Simulation summary

crystal  space group  theory  remark  result
CuIn₃O₆  Ia3̄  DFT (r2SCAN)  -  maximum on-site magnetic moment 0.99 μ_B; magnetisation μ0M 0.00 T; min(E_non-FM) − EFM -25 meV per magnetic atom
Co2Sb2O5  P-1  r2SCAN+U+rVV10  the magnetic order is undecided  maximum on-site magnetic moment 2.59 μ_B; magnetisation μ0M 0.06 T; min(E_non-FM) − EFM -25 meV per magnetic atom
Co2TiIn  P63/mmc  DFT (r2SCAN)  -  maximum on-site magnetic moment 1.42 μ_B; magnetisation μ0M 0.00 T; absolute spin polarisation at the Fermi level 0.00 %; min(E_non-FM) − EFM -27 meV per magnetic atom
FeTcO₃  Cc  r2SCAN+U  -  maximum on-site magnetic moment 3.40 μ_B; magnetisation μ0M 0.00 T
Co₂PdBi₂  I4/mmm  DFT (r2SCAN)  -  maximum on-site magnetic moment 1.87 μ_B; magnetisation μ0M 0.42 T; absolute spin polarisation at the Fermi level 37 %; min(E_non-FM) − EFM 7 meV per magnetic atom
Ni₂O(SO₄)₂·9H₂O  P1  r2SCAN+rVV10  the magnetic order is undecided  maximum on-site magnetic moment 1.93 μ_B; magnetisation μ0M 0.21 T; min(E_non-FM) − EFM -1 meV per magnetic atom
Sr₂YCoO₅  Pnma  r2SCAN+U  -  maximum on-site magnetic moment 1.79 μ_B; magnetisation μ0M 0.00 T; min(E_non-FM) − EFM -2 meV per magnetic atom
KNiCoSe2  C222  DFT (r2SCAN)  -  maximum on-site magnetic moment 2.12 μ_B; magnetisation μ0M 0.00 T; absolute spin polarisation at the Fermi level 0.00 %; min(E_non-FM) − EFM -19 meV per magnetic atom
Mn₃In₃F₁₁  P1  r2SCAN+U  the magnetic order is undecided  maximum on-site magnetic moment 4.24 μ_B; magnetisation μ0M 0.23 T; min(E_non-FM) − EFM -8 meV per magnetic atom
La₃MoO₆  P2₁/c  DFT (r2SCAN)  -  maximum on-site magnetic moment 1.62 μ_B; magnetisation μ0M 0.00 T; min(E_non-FM) − EFM -4 meV per magnetic atom
MnSc₂N₃  C2/m  DFT (r2SCAN)  -  maximum on-site magnetic moment 3.24 μ_B; magnetisation μ0M 0.00 T; min(E_non-FM) − EFM -114 meV per magnetic atom
Mn2RhGe  I-4m2  DFT (r2SCAN)  -  maximum on-site magnetic moment 3.70 μ_B; magnetisation μ0M 0.00 T; absolute spin polarisation at the Fermi level 0.00 %; min(E_non-FM) − EFM -216 meV per magnetic atom
Co₁₀GeB₃  Fm3̄m  DFT (r2SCAN)  -  maximum on-site magnetic moment 1.65 μ_B; magnetisation μ0M 0.99 T; absolute spin polarisation at the Fermi level 73 %; min(E_non-FM) − EFM 54 meV per magnetic atom
Li₂FeF₄  I4/m  r2SCAN+U  -  maximum on-site magnetic moment 3.45 μ_B; magnetisation μ0M 0.00 T; min(E_non-FM) − EFM -1 meV per magnetic atom
Mn₂Te₂Se  C2/m  r2SCAN+rVV10  -  maximum on-site magnetic moment 4.12 μ_B; magnetisation μ0M 0.03 T; absolute spin polarisation at the Fermi level 2 %; min(E_non-FM) − EFM -46 meV per magnetic atom
Co₂NbSi  Cmc2₁  DFT (r2SCAN)  -  maximum on-site magnetic moment 1.18 μ_B; magnetisation μ0M 0.00 T; absolute spin polarisation at the Fermi level 0.00 %; min(E_non-FM) − EFM -15 meV per magnetic atom